r2SCAN+rVV10 gives MeCHO adsorbed on amorphous SiO2 with 2.1 OSiMe3 and 2.1 OH per nm² (non-dissociative adsorption, θ = 0.69 nm⁻²) (remark: distant slab atoms move, so it may depend on the cell's size; one small patch, and a learned potential made the glass; the surface is metastable, as it has a lower form; at best metastable, as a reacted form is lower in r2SCAN+rVV10) a shortest hydrogen bond (O-H···O, from the surface's H to the acceptor) of 1.71 Å, a largest change in C-O bond length on adsorption of 0.012 Å, a largest change in C-C bond length on adsorption of -0.009 Å and a largest change in C-H bond length on adsorption of -0.009 Å.

r2SCAN+rVV10 gives N,N'-diisopropylformamidine adsorbed on hydroxylated α-Al2O3(0001), with 15.3 bridging OH per nm² (non-dissociative adsorption, θ = 0.73 nm⁻²) a shortest hydrogen bond (O-H···N, from the surface's H to the acceptor) of 1.81 Å, a largest change in N-H bond length on adsorption of 0.021 Å, a largest change in C-N bond length on adsorption of -0.012 Å and a largest change in C-C bond length on adsorption of 0.010 Å.

r2SCAN+rVV10 predicts that aniline adsorbed on amorphous Si3N4 with 4.3 NH2 and 4.3 NH per nm² (non-dissociative adsorption, θ = 0.86 nm⁻²) (remark: one small patch, and a learned potential made the glass; the surface is metastable, as it has a lower form) has a shortest hydrogen bond (N-H···N, from the adsorbate's H to the acceptor) of 2.06 Å and a largest change in N-H bond length on adsorption of 0.015 Å.

r2SCAN+rVV10 gives N<sub>2</sub>H<sub>4</sub> on NH-covered TiN(111) (θ = 1 ML NH, next-layer N sites) (non-dissociative adsorption, θ = 1.08 nm⁻²) (remark: an idealized termination) a shortest hydrogen bond (N-H···N, from the surface's H to the acceptor) of 2.14 Å, a largest change in N-H bond length on adsorption of 0.007 Å and a largest change in N-N bond length on adsorption of 0.001 Å.

r2SCAN+rVV10 gives XeF<sub>2</sub> on Si(100)(2×1) with a single OH and a single H on each dimer, the OH groups aligned on one side of the row (non-dissociative adsorption, θ = 0.85 nm⁻²) (remark: at best metastable, as a reacted form is lower in r2SCAN+rVV10) a shortest hydrogen bond (O-H···F, from the surface's H to the acceptor) of 1.77 Å and a largest change in Xe-F bond length on adsorption of 0.033 Å.